First-principles data

RbInC2O6 (space group R-3, no. 148) | r2SCAN | volume per atom 14.1 Å^3/atom
InAl3N3Sb (space group Pm, no. 6) | PET-OMAD-S (machine-learned potential) | volume per atom 15.3 Å^3/atom